First-principles data

* reaction Ni(Me-amd)2* → Ni(Me-amd)* + Me-amd* on Al/Ni-terminated NiAl(110) precovered with 12.2 Al per nm², 1.64 nm² cell, Me-amd: N,N'-dimethylacetamidinate: r²SCAN+rVV10//rev-vdW-DF2 (remark: the same calculation in rev-vdW-DF2 missed its lab check on clean surfaces' barriers; the barrier may be far too high, as the top wasn't joined to the reactant; no saddle, as the path falls straight to the products; further bonds break past the saddle) barrier along the proposed path, relative to the gas-phase reactant -4.48 eV
* dissociation of adsorbed H2O2 into 2 adsorbed OH on Mo(110) with 12.5 preadsorbed CO per nm², surface cell area 1.12 nm²: r²SCAN+rVV10//rev-vdW-DF2 (remark: the same calculation in rev-vdW-DF2 missed its lab check on clean surfaces' barriers; any barrier to entering the layer is left out; no saddle was found on the path) barrier along the proposed path, relative to the gas-phase reactant -1.06 eV
* reaction Ir(MeCp)(cod)* → Ir(cod)* + (MeCp)* on Ir(211) precovered with 7.7 CO per nm², 1.82 nm² cell, cod: 1,5-cyclooctadiene: RPBE//rev-vdW-DF2 (remark: no saddle, and the path may rise further) barrier along the proposed path, relative to the gas-phase reactant 5.38 eV
* Al(C2H5)3* dissociation to Al(C2H5)2* and C2H5* on Al–Ir-terminated IrAl(110) with an adlayer of 3.9 Al atoms nm⁻², surface cell area 1.02 nm²: r²SCAN+rVV10//rev-vdW-DF2 (remark: the same calculation in rev-vdW-DF2 missed its lab check on clean surfaces' barriers; no saddle was found on the path; a reactant or product has no intact minimum) barrier along the proposed path, relative to the gas-phase reactant -1.99 eV
* reaction SiH3N(CH3)2* → N(CH3)2* + SiH3* on Ru/Si-terminated CsCl-type RuSi(110) precovered with 6.2 CO per nm², surface cell area 0.97 nm²: RPBE//rev-vdW-DF2 (remark: the surface itself rearranges; no saddle was found on the path) barrier along the proposed path, relative to the gas-phase reactant 1.05 eV, coverage-induced shift of the proposed path's energy maximum (vs. clean surface, gas-phase reference) 0.82 eV
* the reaction Al(CH3)2Cl* → Al(CH3)Cl* + CH3* on Al-terminated Al3Ti(110) precovered with 8.6 CH3 per nm², 1.4 nm² cell: rev-vdW-DF2 (remark: this method missed its lab check on clean surfaces' barriers; the layer has a lower arrangement that the search missed; the surface itself rearranges; the layer rearranges into a lower form than its reference; the layer is metastable; no saddle, as the path falls straight to the products; a reactant or product has no intact minimum) barrier along the proposed path, relative to the gas-phase reactant 0.76 eV
* surface reaction RhF6_ads → RhF5_ads + F_ads on Rh(111) with 9.9 × 10¹⁴ cm⁻² of preadsorbed O, surface cell area 1.01 nm²: r²SCAN+rVV10//rev-vdW-DF2 (remark: the same calculation in rev-vdW-DF2 missed its lab check on clean surfaces' barriers; the barrier may be too high, as the path starts above the reactants' lowest state; the energy of spin polarization is rev-vdW-DF2's; the layer rearranges into a higher form than its reference, and a lower one may exist; the search may have missed a lower arrangement of the layer; any barrier to entering the layer is left out; no saddle was found on the path; the slab's lower magnetic state isn't used) barrier along the proposed path, relative to the gas-phase reactant -1.87 eV
* SiH3CH3* dissociation into SiH2CH3* and H* on Si-terminated NbSi2(10-12) with 16.9 preadsorbed Nb atoms per nm², surface cell area 1.53 nm²: r²SCAN+rVV10//rev-vdW-DF2 (remark: the same calculation in rev-vdW-DF2 missed its lab check on clean surfaces' barriers; the surface itself rearranges; the layer rearranges into a lower form than its reference; the layer is metastable; no saddle, as the path falls straight to the products) barrier along the proposed path, relative to the gas-phase reactant -2.40 eV
* dissociation of adsorbed Si2Cl6 into 2 SiCl3* on Si-terminated CoSi2(111) precovered with 5.4 CH2CHCH2 nm⁻², surface cell area 1.12 nm²: RPBE//rev-vdW-DF2 (remark: the surface itself rearranges; no saddle, and the path may rise further) barrier along the proposed path, relative to the gas-phase reactant 2.98 eV
* MoI4* decomposition to MoI3* + I* over Mo/N-terminated β-Mo2N(001): r²SCAN+rVV10//rev-vdW-DF2 (remark: the same calculation in rev-vdW-DF2 missed its lab check; the program warned about an electronic state; it probably has a faster way to split; no saddle, as the path falls straight to the products; a reactant or product has no intact minimum; further bonds break past the saddle) barrier along the proposed path, relative to the gas-phase reactant -6.74 eV
* AlH3(N(CH3)3)* → AlH3* + N(CH3)3* on Ru(0001) precovered with 13.8 Al per nm², surface cell area 1.02 nm²: RPBE//rev-vdW-DF2 (remark: the surface itself rearranges; no saddle, as the path falls straight to the products) barrier along the proposed path, relative to the gas-phase reactant 0.11 eV
* reaction AlH3(N(CH3)3)* → AlH2(N(CH3)3)* + H* on Al-terminated γ-TiAl(110) precovered with 6.6 I per nm², surface cell area 1.37 nm²: r²SCAN+rVV10//rev-vdW-DF2 (remark: the same calculation in rev-vdW-DF2 missed its lab check on clean surfaces' barriers; the surface itself rearranges; the layer rearranges into a higher form than its reference, and a lower one may exist; may include a further rebuilding of the surface; any barrier to entering the layer is left out; no saddle was found on the path; the slab's lower magnetic state isn't used) barrier along the proposed path, relative to the gas-phase reactant -1.28 eV
* SiH2Br2* → SiH2Br* + Br* on the Sc/Si-terminated ScSi(010) surface (lattice constants c < a < b): RPBE//rev-vdW-DF2 (remark: it probably has a faster way to split; no saddle was found on the path) barrier along the proposed path, relative to the gas-phase reactant -2.17 eV
* Mo3Si(110) surface reaction MoOCl4* → MoOCl3* + Cl* (Si-terminated slab, 8.9 at./nm² of preadsorbed Si), surface cell area 1.35 nm²: optB88-vdW//rev-vdW-DF2 (remark: the same calculation in rev-vdW-DF2 missed its lab check on clean surfaces' barriers; no saddle, as the path falls straight to the products; the top lies below the separated reactants or products) barrier along the proposed path, relative to the gas-phase reactant -2.25 eV
* reaction Sc(Me-amd)Cp2* → Sc(cyclo[CCHCHCHCH])(Me-amd)(Cp)* + H* on Al/Sc-terminated Al3Sc(111) precovered with 10.3 Sc per nm², 2.03 nm² cell, Me-amd: N,N'-dimethylacetamidinate: RPBE//rev-vdW-DF2 (remark: the barrier may be far too high, as the path may not begin at the reactant's lowest pose; the surface itself rearranges; the program warned about an electronic state; the barrier may be far too high, as the top wasn't joined to the reactant; no saddle, as the path falls straight to the products) barrier along the proposed path, relative to the gas-phase reactant -0.08 eV